1. Sn2Cs2BrCl5 in Cm, monoclinic: GGA-PBEsol mh* (harmonic average over directions) 0.681 m_0
2. FeRh2In in P4/mmm: TASK net spin moment 1.17 μB per atom
3. GaScN2 in R-3m, rhombohedral, +2% strain along the [0001] axis, no transverse cell relaxation: r2SCAN meta-GGA average nearest-neighbor distance 2.185 angstrom, minimum first-shell coordination distance d_min of Ga 2.169 angstrom, maximum distance from Ga to its first-shell neighbors 2.169 angstrom
4. Ir3Fe in I4/mmm, tetragonal: HSE06 hybrid DFT cell volume per atom 13.8 Å3/atom